Calculated properties

compound, space group, system, method, remark, total spin moment per cell [μ_B], max. atomic spin moment ms [μ_B]
BaZnAsF, No. 129, "neutral vacancy on the zinc sublattice (V_{Zn}), cell size N_atoms = 32", DFT-PBE, "doubtful: the moment doesn't fit the electron count, so bands are partly filled on this k-mesh", 0.667, 0.132